At the MACE-MPA-0 (machine-learned potential) level, monoclinic Ca4YScSe6 in C2/m shows a lowest zone-center optical phonon frequency (negative if imaginary) of 82.25 cm-1.

At the DFT-PBEsol level, tetragonal cadmium(II) selenide in P42/mnm (+1.2% shear, axes [110] and [001]) (remark: without LO-TO splitting) shows a maximum zone-center phonon frequency (no LO-TO splitting) of 196 cm-1.